formula & space group & method & remark & result \\
\hline
AlF5Fe & Immm & r²SCAN+U and HSE06 & - & static dielectric constant ε_0 6.2 \\
GeS2Sn & Pmn2_1 & r²SCAN & signs depend on the cell's orientation & d31 (SHG) 111 pm/V; d33 (SHG) 51.2 pm/V; d32 (SHG) 10.8 pm/V \\
Ni2O6Sr3 & R-3c & r²SCAN+U & - & per cent change in a-axis length for a unit-cell volume change of 1 per cent 0.35; percent expansion of the c axis for 1% volume expansion 0.30 \\
B3La2Na3O9 & Amm2 & r²SCAN & without LO-TO splitting & highest Γ-point phonon frequency 1312 cm^-1 \\